Simulation summary

Crystal	Symmetry	Method	Remark	Result
Hf2ZrIr6Pt3	C2/m	PET-OMat-S (machine-learned potential)	-	atomic volume 15.8 Å^3/atom
CrGeSTe	R-3m	DFT-r2SCAN	doubtful: it relaxed to a cell whose proportions differ from the given one's by over 8%	lowest zone-centre optic mode frequency (negative when imaginary) 46.54 1/cm
In2SnGeTe4	P2/m	MACE-MPA-0 (machine-learned potential)	-	atomic volume 30.5 Å^3/atom
Ca4NAsTe	Cmcm	PET-OMat-S (machine-learned potential)	-	atomic volume 25.0 Å^3/atom